We ran r2SCAN on AlGaHfMoO8 (Cm) (-2.4% biaxial strain in the (010) plane) (remark: doubtful) and found that its mean electron mass is 1.47 m_e.
We ran PBE on ZrHf3O8 (C222) and found that its mean electron mass is 0.65 m_e.
We ran LDA on SnGeBi2Te5 (R3m) (remark: doubtful: the gap is so narrow that the bands may be inverted) and found that its mean electron mass is 0.17 m_e.
We ran PBEsol on SnSi4C5 (I-4) (remark: doubtful) and found that its mean electron mass is 0.31 m_e.
When orthorhombic AlB₃N₄ (Imm2) (at 0.5 GPa) is calculated with GFN1-xTB (tight binding), the mean electron mass is 1.10 m_e.
We ran TPSS on anti-Ruddlesden–Popper Ca₄As₂O (I4/mmm) (+2% uniaxial strain along [001], other dimensions held) and found that its mean electron mass is 0.27 m_e.
We ran PBEsol on tetragonal PbMnTi₂O₆ (P4/mmm) (remark: doubtful) and found that its mean electron mass is 0.63 m_e.
We ran PBE on monoclinic MgZn₇O₈ (Pm) and found that its mean electron mass is 0.18 m_e.
We ran PBE+D3(BJ) on ScAgCl4 (P2/m) (remark: doubtful) and found that its mean electron mass is 1.85 m_e.
When Hf2GeSiO8 (I-4) is calculated with LDA, the mean electron mass is 1.17 m_e.
We ran LDA on tetragonal SrPbTi₂O₆ (P4/mmm) (+2% biaxial strain in the (001) plane) (remark: doubtful) and found that its mean electron mass is 0.61 m_e.
When monoclinic Sn₂SiS₄ (P2₁/c) (+3% uniaxial strain along [010]) is calculated with LDA (remark: doubtful), the mean electron mass is 0.81 m_e.
We ran PBE on rhombohedral SrPbF₄ (R3̄m) (-1% biaxial strain in the (0001) plane) and found that its mean electron mass is 0.61 m_e.
When monoclinic Sn₂GeSi₃N₈ (Pm) is calculated with PW91, the mean electron mass is 0.33 m_e.
We ran PBEsol on LaYNb2O8 (C2) (remark: doubtful) and found that its mean electron mass is 1.27 m_e.
We ran LDA on rhombohedral Sc₂InGaO₆ (R3) (+3% shear strain between [0001] and [11-20]) and found that its mean electron mass is 0.48 m_e.
When tetragonal RbAgO (P4/nmm) (on the lattice of RbKO) is calculated with PBEsol, the mean electron mass is 0.53 m_e.
We ran GFN1-xTB (tight binding) on orthorhombic ZrTi₃O₈ (C222) (remark: doubtful) and found that its mean electron mass is 1.25 m_e.
We ran PBE on cubic K₄I₃Cl (Pm3̄m) and found that its mean electron mass is 0.37 m_e.
When tetragonal W₃MoO₁₂ (P4) (-1% biaxial strain in the (001) plane) is calculated with PBE (remark: doubtful), the mean electron mass is 0.25 m_e.
When monoclinic Na₃LiNb₄O₁₂ (C2) is calculated with r2SCAN, the mean electron mass is 3.04 m_e.
We ran rSCAN on Mg2PI (P3m1) and found that its mean electron mass is 0.23 m_e.
We ran r2SCAN on rhombohedral K₃Cu₃As₂ (R3̄m) (+3% biaxial strain in the (0001) plane, other dimensions held) and found that its mean electron mass is 0.45 m_e.
When hexagonal LuH₃O₃ (P6₃) is calculated with PBEsol, the mean electron mass is 0.47 m_e.